crystal; space group; system; functional; remark; result
tetragonal bismuth scandate; #140; -; DFT (r2SCAN); -; formation enthalpy -2.40 eV/atom
tetragonal hafnium germanate; #113; -; MACE-MPA-0+D3(BJ) (machine-learned potential); without LO-TO splitting; maximum zone-center phonon frequency (no LO-TO splitting) 801 cm⁻¹
alpha-germanium monotelluride; -; -; DFT (r2SCAN); -; electron effective mass m* 0.20 m₀
LiCuTi4S8; F-43m; -1% uniaxial strain along [111]; WC; -; calculated bandgap energy 0.00 eV